Crystal & Symmetry & Case & experiment & Method & Result \\
\hline
2H-WS2 & P63/mmc & Br substituting for S, under +2.4% of biaxial strain in the (0001) plane, 25% Br & - & PBE+D3(BJ) & length of lattice vector a 3.229 angstrom; unit-cell parameter c 12.61 angstrom; mean dopant-site bond length (CN = 3) 2.704 angstrom; volumetric strain based on volume per atom 4.753 % \\
PdSeS & P2$_{1}$/c, no. 14 & - & - & rev-vdW-DF2 & length of lattice vector a 5.655 angstrom; b-axis length 5.750 angstrom; unit-cell parameter c 7.457 angstrom \\
Ge5Si & P3m1 & - & - & DFT-PBE & length of lattice vector a 4.040 angstrom; unit-cell parameter c 9.883 angstrom; volumetric mass density 4.651 g/cc; mean nearest-neighbour distance 2.460 angstrom; smallest separation between two non-hydrogen atoms 2.430 angstrom \\
PdF$_{4}$ (palladium tetrafluoride) & I4$_{1}$md, no. 109 & - & - & DFT-PBEsol & length of lattice vector a 6.579 angstrom; unit-cell parameter c 5.901 angstrom; volumetric mass density 4.744 g/cc; mean nearest-neighbour distance 1.891 angstrom; shortest nearest-neighbor distance 1.849 angstrom \\
Ga$_{6}$As$_{5}$Sb & P1, no. 1 & - & - & DFT-r2SCAN & length of lattice vector a 4.065 angstrom; b-axis length 7.039 angstrom; unit-cell parameter c 10.75 angstrom \\
HgSb$_{4}$ & P2$_{1}$/c, no. 14 & - & - & DFT-PBE & length of lattice vector a 6.554 angstrom; b-axis length 5.520 angstrom; unit-cell parameter c 9.654 angstrom; volumetric mass density 6.621 g/cc; mean nearest-neighbour distance 2.840 angstrom; conventional unit cell angle β 99.03 ° \\
Cu2WP2Cl2 & - & sheet & - & DFT-r2SCAN & length of lattice vector a 7.376 angstrom; b-axis length 8.135 angstrom; z$_{max}$ − z$_{min}$ of the atomic positions 2.762 angstrom \\
Al2PAs & R3m & - & - & DFT-PBE & length of lattice vector a 3.975 angstrom; unit-cell parameter c 38.97 angstrom \\
vanadium aluminum carbide MAX phase & P6$_{3}$/mmc, no. 194 & zinc-for-aluminum substitution (Zn$_\text{Al}$), 25% Zn substitution & - & DFT-r2SCAN & length of lattice vector a 2.892 angstrom; unit-cell parameter c 13.08 angstrom; mean dopant-site bond length (CN = 12) 2.810 angstrom; volumetric strain based on volume per atom 0.140 % \\
1T-SnSe2 & P-3m1 & I substituting for Se, 1 in 18 & - & r2SCAN+D3(BJ) & length of lattice vector a 3.844 angstrom; unit-cell parameter c 6.367 angstrom; mean dopant-site bond length (CN = 3) 3.060 angstrom; volumetric strain based on volume per atom 3.534 % \\
Ga2TeS & P-6m2 & under +1.5% of biaxial strain in the (0001) plane (on the ordered crystal's own axes) & - & PBE+D3(BJ) & length of lattice vector a 3.907 angstrom; unit-cell parameter c 15.84 angstrom \\
sperrylite (platinum diarsenide) & - & - & a = 5.957 Å (pyrite), density 10.6 g/cm³ (sperrylite) & DFT-r2SCAN & length of lattice vector a 6.009 angstrom; volumetric mass density 10.56 g/cc; mean nearest-neighbour distance 2.447 angstrom; mean Pt–neighbor distance (6 nearest neighbors) 2.509 angstrom \\
BaSrZrTiO$_{6}$ & F$\bar{4}$3m, no. 216 & - & - & DFT-PBEsol & length of lattice vector a 8.087 angstrom \\
ordered Ga$_{0.5}$Al$_{0.5}$P & P3m1, no. 156 & mercury-for-aluminum substitution (HgAl), 1 out of 9 & - & DFT-PBEsol & length of lattice vector a 3.849 angstrom; unit-cell parameter c 6.380 angstrom; mean dopant-site bond length (CN = 4) 2.492 angstrom; volumetric strain based on volume per atom 0.889 % \\
FeMoPSb & Pm, no. 6 & tungsten-for-molybdenum substitution (WMo) (site 2 of 2), 25% W substitution & - & DFT-PBE & length of lattice vector a 6.073 angstrom; b-axis length 3.314 angstrom; unit-cell parameter c 6.247 angstrom; mean dopant-site bond length (CN = 9) 2.691 angstrom; volumetric strain based on volume per atom -0.118 % \\
InAlO$_{3}$ & P6$_{3}$/mmc, no. 194 & nitrogen-for-oxygen substitution (NO) (4-fold site), 1 out of 18 & - & DFT-r2SCAN & length of lattice vector a 3.255 angstrom; unit-cell parameter c 11.95 angstrom; mean dopant–nearest-neighbour distance 1.907 angstrom; volumetric strain based on volume per atom 0.620 % \\
C49-titanium disilicide & - & hafnium-for-titanium substitution (HfTi), 25% Hf substitution & - & DFT-PBE & length of lattice vector a 3.584 angstrom; b-axis length 13.86 angstrom; unit-cell parameter c 3.602 angstrom; mean dopant-site bond length (CN = 10) 2.738 angstrom; volumetric strain based on volume per atom 3.994 % \\
galena (lead sulfide) & - & selenium-for-sulfur substitution (SeS), 1 out of 16 & - & DFT-PBE & length of lattice vector a 6.023 angstrom; mean dopant-site bond length (CN = 6) 3.057 angstrom; volumetric strain based on volume per atom 0.676 % \\
CuGaTi2O6 & R3 & Sn substituting for Ga, 1 in 4 & - & DFT-PBE & length of lattice vector a 5.143 angstrom; unit-cell parameter c 14.12 angstrom; mean dopant-site bond length (CN = 6) 2.154 angstrom; volumetric strain based on volume per atom 2.941 % \\
ordered Sn$_{0.0625}$Ge$_{0.0625}$Si$_{0.875}$ & P$\bar{4}$2m, no. 111 & - & - & DFT-PBEsol & length of lattice vector a 5.515 angstrom; unit-cell parameter c 11.03 angstrom \\
Sn$_{3}$S$_{4}$Se$_{2}$ & P$\bar{3}$m1, no. 164 & iodine-for-selenium substitution (ISe), 12.5% I substitution & - & PBE+D3(BJ) & length of lattice vector a 3.737 angstrom; unit-cell parameter c 17.95 angstrom; mean dopant-site bond length (CN = 3) 3.035 angstrom; volumetric strain based on volume per atom 2.571 % \\
ordered In$_{0.6}$Ga$_{0.4}$N & Cm, no. 8 & lead-for-indium substitution (PbIn) (site 1 of 3), 1 out of 9 & - & DFT-PBEsol & length of lattice vector a 11.33 angstrom; b-axis length 3.387 angstrom; unit-cell parameter c 8.350 angstrom; mean dopant-site bond length (CN = 4) 2.229 angstrom; volumetric strain based on volume per atom 1.514 % \\
In4AlAsSb4 & Cm & Cd substituting for In (site 1 of 4), 1 in 12 & - & DFT-r2SCAN & length of lattice vector a 7.795 angstrom; b-axis length 4.521 angstrom; unit-cell parameter c 18.67 angstrom; mean dopant-site bond length (CN = 4) 2.784 angstrom; volumetric strain based on volume per atom -0.530 % \\
rock-salt ZrN & Fm-3m & - & a = 4.61 Å (rock salt), density 7.29 g/cm³ & DFT-PBE & length of lattice vector a 4.596 angstrom; volumetric mass density 7.199 g/cc; mean nearest-neighbour distance 2.298 angstrom; shortest nearest-neighbor distance 2.298 angstrom \\